Crystal  Symmetry  System  Functional  Result  expt.
Y2GeI2  R3m  -  r2SCAN+rVV10  formation energy -1.3 eV per atom  -
ZnAu2I4  I41/a  -  r2SCAN+rVV10  theoretical band gap 2.0 eV  -
ZnTe:Li,Al ([Li] = 10^20.7 cm⁻³, [Al] = 10^20.7 cm⁻³) grown at 1000 °C with anion share 0.4  -  -  HSE (33% exact exchange) defect and phase energies in mass action  log10 of the solubility per cm³ 20.85; supersaturation -0.105 eV  -
niobium diphosphide (NbP2)  C2/m  -  r2SCAN meta-GGA  density 5.33 g/cm³; energy above competing phases -26 meV/atom; cohesive energy 5.17 eV/atom; states at Fermi level 0.04 per eV per atom  density 5.392 g/cm³ (X-ray)
Heusler ScNi2Sn  Fm-3m  -  r2SCAN meta-GGA  density 7.80 g/cm³; energy above competing phases -21 meV/atom; cohesive energy 4.68 eV/atom; states at Fermi level 0.57 per eV per atom  -
Sr3Ga2O5I2  I4/mmm  -  r2SCAN meta-GGA  electronic permittivity by r2SCAN 4.13  -
4H-SiC:Al ([Al] = 10^20.3 cm⁻³, growth temperature 2100 °C, anion share 1)  -  -  Ours   (r2SCAN)  log10 of the holes per cm³ 20.11; log10 of the compensating charge per cm³ 16.06; supersaturation -0.262 eV  -
TlI  I4/mmm  -  r2SCAN+rVV10  net magnetic moment 0.0 μB per atom  -
CoAl3O6  R-3  (10-14) surface, no spin  r2SCAN meta-GGA  surface energy 1.9 J/m²  -
TiC/2.2 nm HfO2/0.4 nm SiO2 gate stack with 1 Al in the cap plane, 3 vacancies in the oxygen plane, 4 vacancies in the contact plane, and 1 N and 2 O in the second plane  -  -  Tsu-Esaki tunnelling with the PBEsol/HSE06 barrier and PBEsol band mass  log10 of the gate leakage -6.21 A/cm²  -
bismuth(III) bromide (BiBr3)  C2/m  -  HSE06 hybrid DFT  theoretical band gap 3.5 eV  -
ThTeF2  R3m  -  r2SCAN+D4  formation energy -3.3 eV per atom  -